DFT results

r2SCAN+U predicts that PbCuAsO4 (space group P-1, triclinic) has a ρ_calc of 6.33 g/cc and a formation energy with respect to competing phases of -2 meV/atom.
r2SCAN meta-GGA gives BaAgSeF (space group P4/nmm, tetragonal) a ρ_calc of 6.33 g/cc, a formation energy with respect to competing phases of -55 meV/atom and an atomisation energy per atom of 4.36 eV per atom.